{"compound": "Be2Co(BO3)2", "space_group": "R-3", "method": "r2SCAN+U+rVV10", "formation energy [eV/atom]": -2.48}
{"compound": "wurtzite BeTe", "space_group": "P6_3mc", "method": "r²SCAN", "formation energy [eV/atom]": -0.46}
{"compound": "BaHgGe2O6", "space_group": "C2/c", "method": "r²SCAN", "formation energy [eV/atom]": -1.84}
{"compound": "Ni2TeS", "space_group": "P-6m2", "method": "r2SCAN+rVV10", "formation energy [eV/atom]": -0.23}